{"formula": "AuAlSe2", "sg": "P42/m", "xc": "r2SCAN+rVV10", "rms displacement along one axis at 298 K (Au) [Å]": 0.160, "rms displacement along one axis at 298 K (Al) [Å]": 0.150, "rms displacement along one axis at 298 K (Se) [Å]": 0.149}
{"formula": "BaFeF5", "sg": "P21/c", "xc": "r2SCAN+U", "rms displacement along one axis at 298 K (Ba) [Å]": 0.100, "rms displacement along one axis at 298 K (Fe) [Å]": 0.091, "rms displacement along one axis at 298 K (F) [Å]": 0.130}
{"formula": "Ba7Br2Cl12", "sg": "P-6", "xc": "r2SCAN+rVV10", "rms displacement along one axis at 298 K (Ba) [Å]": 0.126, "rms displacement along one axis at 298 K (Br) [Å]": 0.190, "rms displacement along one axis at 298 K (Cl) [Å]": 0.132}
{"formula": "ε-iron(III) oxyhydroxide", "xc": "r2SCAN+U", "rms displacement along one axis at 298 K (Fe) [Å]": 0.064, "rms displacement along one axis at 298 K (O) [Å]": 0.072, "rms displacement along one axis at 298 K (H) [Å]": 0.128}
{"formula": "Ba2GeTe2Se2", "sg": "P21/m", "xc": "r2SCAN+rVV10", "rms displacement along one axis at 298 K (Ba) [Å]": 0.128, "rms displacement along one axis at 298 K (Ge) [Å]": 0.112, "rms displacement along one axis at 298 K (Te) [Å]": 0.139, "rms displacement along one axis at 298 K (Se) [Å]": 0.121}
{"formula": "ν-DyBO3", "sg": "P-1", "xc": "r²SCAN", "rms displacement along one axis at 298 K (Dy) [Å]": 0.065, "rms displacement along one axis at 298 K (B) [Å]": 0.072, "rms displacement along one axis at 298 K (O) [Å]": 0.086}
{"formula": "NaBa2AgO4", "sg": "P4/mmm", "xc": "r²SCAN", "rms displacement along one axis at 298 K (Na) [Å]": 0.107, "rms displacement along one axis at 298 K (Ag) [Å]": 0.072, "rms displacement along one axis at 298 K (Ba) [Å]": 0.085, "rms displacement along one axis at 298 K (O) [Å]": 0.097}
{"formula": "ZnPtO3", "sg": "R-3", "xc": "r²SCAN", "rms displacement along one axis at 298 K (Zn) [Å]": 0.084, "rms displacement along one axis at 298 K (Pt) [Å]": 0.060, "rms displacement along one axis at 298 K (O) [Å]": 0.079}